Simulation summary

Task: estimate the PBEsol on HSE06 geometries result for the O–Ca complex (ON–CaAl) in w-aluminum nitride (charge +1, spin 1/2, about C1 symmetry, nucleus: Al with 4 N at 1.86 to 1.91 Å, 1.91 Å from the atom with the most spin) (remark: the isotropic part lacks core polarization).
Answer: isotropic ²⁷Al hyperfine coupling a -19.8 MHz and axial ²⁷Al hyperfine coupling b (A∥ = a + 2b) 0.45 MHz

Q: What does DD-PBE0 on HSE06 geometries give for Hf on Al's site next to Hf on Al's site in theta-Al2O3 [C2/m] (charge +1, spin 1/2, on the Al site with 6 O at a mean 1.93 Å and the Al site with 6 O at a mean 1.93 Å, about Cs symmetry, nucleus: Al with 4 O at 1.74 to 1.78 Å, 3.28 Å from the atom with the most spin, mean of 2 alike) (remark: the isotropic part lacks core polarization)?
A: The isotropic ²⁷Al hyperfine coupling a is 6.91 MHz and the axial ²⁷Al hyperfine coupling b (A∥ = a + 2b) is 0.69 MHz.